r2SCAN+rVV10 predicts that the reaction imidazole → N2C3H3* + H* (by N-H scission) on amorphous HfO2 with 6.7 OH per nm² (1.19 nm² cell) (remark: one patch of a glass that a learned potential made) has a Bader charge of the reacting Hf atom at the transition state of 2.72 e, a Bader charge of the reacting O atom at the transition state of -1.29 e and a Bader charge of the reacting H atom at the transition state of 0.60 e.
r2SCAN+rVV10 predicts that the reaction O-Hf(OMe)3* → O-HfH(OMe)2* + H2C=O (β-hydride elimination; following O-H* + Hf(OMe)4 → O-Hf(OMe)3* + MeOH; the grafted Hf is bonded to one O and one OH of the surface) on α-cristobalite SiO₂(101) surface with a single-silanol density of 4.9 nm⁻² (1.63 nm² slab cell) (remark: the saddle may be that of another motion) has a Bader charge of the reacting Hf atom at the transition state of 2.61 e, a Bader charge of the reacting C atom at the transition state of 1.04 e, a Bader charge of the reacting O atom at the transition state of -1.20 e and a Bader charge of the reacting H atom at the transition state of -0.56 e.